Calculated properties

* the first transition state in the aqueous cleavage of the Si-Si bond of Si(GeH3)(SiH3)(OH)-SiH3 (a cluster model of SiGe) by F⁻, 3 further explicit waters, etchant at 1 mol/L, associative path; at this point: Si-F forms: B3LYP-D4/C-PCM Si–Si_LG distance (LG: leaving group) 2.345 Å, imaginary frequency magnitude 99 cm^-1, forming Si–F bond distance 2.242 Å, angle between the forming bond and the leaving-group bond 79 °
* *WOF4 + *SiCl3 → *WOF3 + *SiCl3F on Si-terminated tetragonal-phase WSi2(112): optB88-vdW//rev-vdW-DF2 (remark: the same calculation in rev-vdW-DF2 missed its lab check; further bonds break past the saddle) activation barrier with respect to the separately adsorbed reactants 0.78 eV